First-principles data

LaYCd2In2 in P3m1 was studied in PBEsol, where its magnetization M equals 0.00 μB/atom.

NaNbS2 in R3m was studied in HSE06, where its calculated bandgap energy equals 1.15 eV.

Within r2SCAN, NaLaTa2O7 in I-4m2 (remark: without LO-TO splitting) is found to have a highest optical phonon frequency at Γ of 931 cm^-1.

Within r2SCAN, La9Sc7O24 in P-1 is found to have a calculated bandgap energy of 4.36 eV.

RaPbBr4 in P4/mmm was studied in r2SCAN+rVV10 (remark: without LO-TO splitting), where its highest optical phonon frequency at Γ equals 131 cm^-1.

TeO2 in P212121 was studied in r2SCAN, static, by perturbation theory, where its static powder d_eff equals 0.64 pm/V and its max. static d_eff (all polarizations parallel) equals 0.87 pm/V.

Within GW (G0W0@r2SCAN), NaLuSn in F-43m is found to have a calculated bandgap energy of 1.26 eV.

Within r2SCAN, Bi(CO3)(OH) in Pna21 is found to have a magnetization M of 0.00 μB/atom.